Calculated properties

At the r²SCAN+U+rVV10 level, Cs₂MnAuBr₆ in I4/mmm shows an electric field gradient Vzz at Au of 2.93 ×10²¹ V/m², an Au quadrupolar asymmetry parameter ηQ of 0.00, a magnitude of e²qQ/h at the Au site of 38.7 MHz and a highest NQR transition frequency for Au of 19.4 MHz.
According to DFT-r2SCAN, Re₆RhPt in P6̄m2 has an electric field gradient Vzz at Pt of -5.12 ×10²¹ V/m² and a Pt quadrupolar asymmetry parameter ηQ of 0.00.
At the DFT-r2SCAN level, PtAgAu in C2/m shows an electric field gradient Vzz at Pt of 2.67 ×10²¹ V/m², a Pt quadrupolar asymmetry parameter ηQ of 0.89, an electric field gradient Vzz at Au of 2.52 ×10²¹ V/m² and an Au quadrupolar asymmetry parameter ηQ of 0.44.
According to DFT-r2SCAN, PuPd₂Au₄ in I4/mmm has an electric field gradient Vzz at Au of 21.0 ×10²¹ V/m² and an Au quadrupolar asymmetry parameter ηQ of 0.86.
At the DFT-r2SCAN level, ZrCuAu2Zn2 in P-3m1 shows an electric field gradient Vzz at Au of 17.4 ×10²¹ V/m², an Au quadrupolar asymmetry parameter ηQ of 0.00, a magnitude of e²qQ/h at the Au site of 231 MHz and a highest NQR transition frequency for Au of 115 MHz.
According to r²SCAN+rVV10, Cs₆Au₂H₃Cl in C2/m has an electric field gradient Vzz at Au of 20.3 ×10²¹ V/m², an Au quadrupolar asymmetry parameter ηQ of 0.41, a magnitude of e²qQ/h at the Au site of 268 MHz and a highest NQR transition frequency for Au of 138 MHz.
At the DFT-r2SCAN level, CaAuZn₁₁ in C2/m shows an electric field gradient Vzz at Au of -2.90 ×10²¹ V/m² and an Au quadrupolar asymmetry parameter ηQ of 0.35.
According to r²SCAN+rVV10, CsAuSe₃ in C2/c has an electric field gradient Vzz at Au of -47.2 ×10²¹ V/m² and an Au quadrupolar asymmetry parameter ηQ of 0.05.
According to DFT-r2SCAN, Ba₈IrAgAu₂ in P2/m has an electric field gradient Vzz at Ir of 1.59 ×10²¹ V/m², an Ir quadrupolar asymmetry parameter ηQ of 0.51, a magnitude of e²qQ/h at the Ir site of 31.3 MHz and a highest NQR transition frequency for Ir of 16.3 MHz.
At the r²SCAN+rVV10 level, Ba6AuSe2I3 in C2/m shows an electric field gradient Vzz at Au of -0.74 ×10²¹ V/m², an Au quadrupolar asymmetry parameter ηQ of 0.36, a magnitude of e²qQ/h at the Au site of 9.77 MHz and a highest NQR transition frequency for Au of 4.99 MHz.
According to DFT-r2SCAN, La2AuGa in P21/m has an electric field gradient Vzz at Au of 33.8 ×10²¹ V/m², an Au quadrupolar asymmetry parameter ηQ of 0.02, a magnitude of e²qQ/h at the Au site of 447 MHz and a highest NQR transition frequency for Au of 223 MHz.
According to r²SCAN+rVV10, AlIrCl₆ in C2 has an electric field gradient Vzz at Ir of 0.34 ×10²¹ V/m² and an Ir quadrupolar asymmetry parameter ηQ of 0.80.
At the r²SCAN+rVV10 level, AuPuI6 in P-1 shows an electric field gradient Vzz at Au of 13.3 ×10²¹ V/m², an Au quadrupolar asymmetry parameter ηQ of 0.04, a magnitude of e²qQ/h at the Au site of 176 MHz and a highest NQR transition frequency for Au of 87.9 MHz.
According to DFT-r2SCAN, La2YPt2 in P4/mbm has an electric field gradient Vzz at Pt of 12.9 ×10²¹ V/m² and a Pt quadrupolar asymmetry parameter ηQ of 0.92.
According to r²SCAN+U, LaFeIrO₆ in P312 has an electric field gradient Vzz at Ir of 1.44 ×10²¹ V/m², an Ir quadrupolar asymmetry parameter ηQ of 0.00, a magnitude of e²qQ/h at the Ir site of 28.4 MHz and a highest NQR transition frequency for Ir of 14.2 MHz.
At the r²SCAN+rVV10 level, Rb2HgZn2Cl6 in P-1 shows an electric field gradient Vzz at Hg of -5.51 ×10²¹ V/m² and a Hg quadrupolar asymmetry parameter ηQ of 0.84.
According to r²SCAN+rVV10, TlHgAlCl₄ in C2/m has an electric field gradient Vzz at Hg of -3.01 ×10²¹ V/m², a Hg quadrupolar asymmetry parameter ηQ of 0.33, a magnitude of e²qQ/h at the Hg site of 28.1 MHz and a highest NQR transition frequency for Hg of 14.3 MHz.
According to DFT-r2SCAN, Pd₃Pt₄In in I4/mmm has an electric field gradient Vzz at Pt of -3.16 ×10²¹ V/m² and a Pt quadrupolar asymmetry parameter ηQ of 0.04.
At the DFT-r2SCAN level, LiLu₂IrO₆ in P2₁/c shows an electric field gradient Vzz at Ir of 25.1 ×10²¹ V/m², an Ir quadrupolar asymmetry parameter ηQ of 0.28, a magnitude of e²qQ/h at the Ir site of 495 MHz and a highest NQR transition frequency for Ir of 251 MHz.
At the DFT-r2SCAN level, YIr₃Si₂ in P6/mmm shows an electric field gradient Vzz at Ir of 13.5 ×10²¹ V/m², an Ir quadrupolar asymmetry parameter ηQ of 0.29, a magnitude of e²qQ/h at the Ir site of 267 MHz and a highest NQR transition frequency for Ir of 136 MHz.
According to r²SCAN+rVV10, Na₂Ir(OH)₆ in P1̄ has an electric field gradient Vzz at Ir of -33.4 ×10²¹ V/m² and an Ir quadrupolar asymmetry parameter ηQ of 0.63.
According to DFT-r2SCAN, Ag₂Cr₂TiS₆ in P3̄1m has an electric field gradient Vzz at Ti of -0.029 ×10²¹ V/m², a Ti quadrupolar asymmetry parameter ηQ of 0.00, a magnitude of e²qQ/h at the Ti site of 0.175 MHz and a highest NQR transition frequency for Ti of 0.038 MHz.
According to r²SCAN+U, CoP₂O₇ in P2₁ has an electric field gradient Vzz at Co of -14.3 ×10²¹ V/m², a Co quadrupolar asymmetry parameter ηQ of 0.13, a magnitude of e²qQ/h at the Co site of 145 MHz and a highest NQR transition frequency for Co of 31.1 MHz.
According to DFT-r2SCAN, ordered AuSb₀.₅As₀.₅ in R3̄m has an electric field gradient Vzz at Au of 1.63 ×10²¹ V/m², an Au quadrupolar asymmetry parameter ηQ of 0.09, a magnitude of e²qQ/h at the Au site of 21.5 MHz and a highest NQR transition frequency for Au of 10.8 MHz.